Calculated properties

* gas-phase dissociative ionization e⁻ + Hf(SiCl3)(NMe2)3 → Hf(SiCl3)(NMe2)2⁺ (rearranged) + NMe2 + 2 e⁻: r²SCAN-D4//ωB97X-D3(BJ) (remark: not checked against measurements) Eth (thermochemical, 0 K) 9.29 eV
* gas-phase dissociative electron attachment e⁻ + Sc(NMe2)3 → Sc(NMe2)2 + NMe2⁻: r²SCAN-D4//ωB97X-D3(BJ) (remark: not checked against measurements) Eth (thermochemical, 0 K) 3.09 eV
* gas-phase dissociative electron attachment e⁻ + In(NH2)(NHtBu)2 → In(NHtBu)2 + NH2⁻: B2GP-PLYP-D3(BJ)//ωB97X-D3(BJ) (remark: not checked against measurements) Eth (thermochemical, 0 K) 2.34 eV
* gas-phase dissociative electron attachment e⁻ + Cr(CO)5(SMe2) → Cr(CO)4(SMe2)⁻ + CO: B2GP-PLYP-D3(BJ)//ωB97X-D3(BJ) (remark: not checked against measurements; spin-contaminated) Eth (thermochemical, 0 K) 0.87 eV
* the gas-phase dissociative electron attachment e⁻ + Ti(OMe)4(OMe2) → Ti(OMe)3(OMe2)⁻ (as loosely held pieces) + OCH3: B2GP-PLYP-D3(BJ)//ωB97X-D3(BJ) (remark: not checked against measurements) Eth (thermochemical, 0 K) 4.31 eV
* dissociative ionization of gaseous FeF2(CO)2 by electron impact to give FeF2(CO) + CO⁺ + 2 e⁻: CCSD(T)//ωB97X-D3(BJ) (remark: not checked against measurements) Eth (thermochemical, 0 K) 14.50 eV
* gas-phase dissociative ionization e⁻ + YCl3(NMe3) → YCl3 + NMe3⁺ + 2 e⁻: PBE0-D3(BJ)//ωB97X-D3(BJ) (remark: not checked against measurements) Eth (thermochemical, 0 K) 9.28 eV
* gas-phase dissociative ionization e⁻ + ScCp2(SiH3) → ScCp2⁺ + SiH3 + 2 e⁻: B2GP-PLYP-D3(BJ)//ωB97X-D3(BJ) (remark: not checked against measurements) Eth (thermochemical, 0 K) 7.65 eV
* dissociative electron attachment to gas-phase WFCl4 yielding WCl4⁻ + F: CCSD(T)//ωB97X-D3(BJ) (remark: not checked against measurements) Eth (thermochemical, 0 K) 2.03 eV
* gas-phase ion-pair formation e⁻ + W(NMe2) → W⁻ + NMe2⁺ (rearranged) + e⁻: B2GP-PLYP-D3(BJ)//ωB97X-D3(BJ) (remark: not checked against measurements) Eth (thermochemical, 0 K) 8.49 eV
* gas-phase ion-pair formation e⁻ + MgCl(NMe2) → MgCl⁻ + NMe2⁺ (rearranged) + e⁻: r²SCAN-D4//ωB97X-D3(BJ) (remark: not checked against measurements) Eth (thermochemical, 0 K) 7.15 eV
* gas-phase dissociative electron attachment e⁻ + SiCl(OMe)3 → SiCl(OMe)2⁻ + OCH3: CCSD(T)//ωB97X-D3(BJ) (remark: not checked against measurements) Eth (thermochemical, 0 K) 3.29 eV